Simulation summary

Calculations on an O atom (bonded to 2 In, 1 Ga and 1 Zn at 1.86 to 2.30 Å) in amorphous InGaZnO4 (cooled at 270 K/ps) (defect-free, quenched sample 5) with r2SCAN with semicore states (remark: such values missed their lab check; a learned potential made the glass) yield a ¹⁷O quadrupole coupling constant (C_Q) of -2.01 MHz.